Calculated properties

crystal, symmetry, case, method, remark, result
chromium ruthenium iron germanide CrRuFeGe, "R3m, No. 160", "substitutional Ga impurity at the Ge site (Ga_Ge), 1 in every 8 substituted", PBEsol+DMFT, -, highest long-lived on-site d-electron moment in the paramagnetic (PM) phase 2.204 μ_B; max. instantaneous d moment 2.736 μ_B
In5GaP5As, Pmm2, "neutral P vacancy (site 1 of 5), 24-atom cell, from the pure elements", r²SCAN, -, defect formation energy 2.7 eV
magnesium cadmium sulfide MgCdS2, "R3m, No. 160", "neutral vacancy on the Cd sublattice (V_Cd) (site 1 of 2), calculated in a cell of 32 atoms", MS-PBEl, -, cell spin magnetic moment 1.996 μ_B; max. atomic spin moment ms 0.318 μ_B
Ba4Se3Te, "I4/mmm, No. 139", -, r²SCAN, -, cell volume per atom 39 Å³/atom
Mo2SSeTe2, "Cm, No. 8", "atomically thin sheet, N = 3 layers", SCAN+rVV10, doubtful, valence band maximum below the vacuum level 5.3 eV
gray As, "R-3m, No. 166", "atomically thin sheet, N = 4 layers", r2SCAN+D4, -, cleavage energy 0.4 J m-2
Ti4Mo, P21/m, "(010) surface, 6.5 Å film", r²SCAN, -, work function Φ 4.4 eV
MnCo3, I4/mmm, "(100) surface, 8.6 Å film", GGA-PBEsol, doubtful, γ_surf 3.3 J m-2
Sb2SSe2, "Cm, No. 8", -, r2SCAN+D3(BJ), -, unit-cell parameter a 6.892 angstrom; unit cell dimension b 3.979 angstrom; lattice constant c 9.796 angstrom; density ρ 5.513 g cm⁻³; mean nearest-neighbor separation 2.776 angstrom; average distance from Sb to its 6 nearest neighbors 2.855 angstrom
thortveitite-type Ca2As2O7, C2/m, "Se substituting for O (site 1 of 3), 1 in 21", r²SCAN, doubtful: the cell's symmetry or starting geometry may have kept it from a lower structure, substitution energy 3.9 eV
intermetallic Y3Ir2NiAl3, "P31m, No. 157", "neutral vacancy on the Ir sublattice (V_Ir), calculated in a cell of 27 atoms", r²SCAN, -, N(E) within ~0.4 eV of EF 0.600 states/eV per atom
hafnium iron germanide HfFeGe, "P4/nmm, No. 129", -, MACE-MPA-0 (machine-learned potential), -, elastic stiffness constant C44 47.10 GPa; Poisson's ratio νH in the Hill approximation 0.310; polycrystalline P-wave velocity 4.408 km/s; polycrystalline transverse sound velocity 2.311 km/s; Debye temperature (elastic) 307.2 K
zirconium vanadium carbide Zr3V2C5, "C2/m, No. 12", "neutral vacancy on the C sublattice (v_C) (next to 1 V and 5 Zr), calculated in a cell of 30 atoms", HSE, -, N(E) within ~0.4 eV of EF 0.273 states/eV per atom
Zr4S7Se, Cm, "sheet, 2 layers", TASK, -, me* 0.54 m₀
Mn2Ag2AsS6 (110) surface, "C2/m, No. 12", 5.1 Å thick film, LDA, not the ground state, work function Φ 5.3 eV
calcium niobium oxide Ca6NbO8, "I4/mmm, No. 139", -, r²SCAN, -, N(E) within ~0.4 eV of EF 0.403 states/eV per atom